compound  space group  system  theory  remark  ¹⁷O A-tensor eigenvalue of smallest magnitude [MHz]  ¹⁷O principal hyperfine coupling constant (middle by magnitude) [MHz]  ¹⁷O principal hyperfine coupling constant (largest in magnitude) [MHz]  A<sub>iso</sub>^core(¹⁷O) [MHz]
alpha-aluminum(III) oxide  R-3c  H<sub>i</sub>-Ca<sub>Al</sub> complex, charge +1, spin 1/2, about C1 symmetry, nucleus: O with 4 Al at 1.87 to 2.24 Å and 1 O at 2.10 Å, with the most spin  HSE06  -  27.1  27.4  -242  75.6
baddeleyite (zirconium(IV) oxide)  -  point defect Sc<sub>Zr</sub>, charge +1, spin 1, about C1 symmetry, nucleus: O with 3 Zr at 2.04 to 2.23 Å, 2.65 Å from the atom with the most spin  HSE06  a lower, rearranged state exists  -0.61  -1.43  -19.4  5.40
monoclinic hafnium(IV) oxide  P2<sub>1</sub>/c  point defect Rh<sub>Hf</sub>, charge +1, spin 1, about C1 symmetry, nucleus: O with 1 Rh at 2.03 Å and 3 Hf at 2.17 to 2.30 Å, 2.03 Å from the atom with the most spin  HSE06  -  -1.50  -3.20  5.34  2.17
magnesium monoxide  Fm-3m  point defect Ge<sub>Mg</sub>, charge +1, spin 1/2, about Oh symmetry, nucleus: O with 1 Ge at 2.08 Å and 5 Mg at 2.13 to 2.15 Å, 2.08 Å from the atom with the most spin, mean of 6 alike  HSE06  this charge is never the stable one  -76.8  -76.8  -122  11.1
α-quartz silicon(IV) oxide  -  S<sub>O</sub>-Mg<sub>Si</sub> complex, charge +1, spin 1/2, about C1 symmetry, nucleus: O with 2 Si at 1.61 to 1.64 Å, 3.01 Å from the atom with the most spin  HSE06  this charge is never the stable one  -11.8  -11.9  -18.4  1.26
hafnium zirconate  Pc  Y<sub>Hf</sub>-Sr<sub>Hf</sub> complex, polar orthorhombic phase, Hf and Zr in alternate (001) planes, charge 0, spin 1/2, about C1 symmetry, nucleus: O with 2 Zr at 2.11 to 2.13 Å, 1 O at 2.30 Å and 1 Sr at 2.45 Å, with the most spin  HSE06  a lower, rearranged state exists  54.4  55.8  -265  91.7